{"formula": "LiPaO₃", "sg": "R3c, rhombohedral", "xc": "r2SCAN", "mean atomic volume [Å³ per atom]": 13.2}